α-cristobalite SiO2(101) with 4.9 single silanols per nm², surface Si atom (bonded to 3 O, and to F of the adsorbate; 1.8 Å below the adsorbate-free surface's top heavy atom) beside reacted GeF4 (split into F3GeHO (with OH from the slab, with no bond to the surface) and F (on Si)), coverage 0.61 per nm² / r²SCAN ΔSCF on r²SCAN+rVV10 geometries (remark: its lab check passed, but had no case like this; other products may be lower) / Si 2p3/2 XPS binding energy referred to the vacuum level of the surface before adsorption and calibrated to a single measured peak: 109.12 eV / silicon 2p3/2 core-electron binding energy shift (ΔCEBE) from the same level in the substrate: 0.48 eV / Si 2p3/2 initial-state shift vs. the substrate line: 0.29 eV / final-state component of the Si 2p3/2 CLS (referenced to the substrate line): 0.19 eV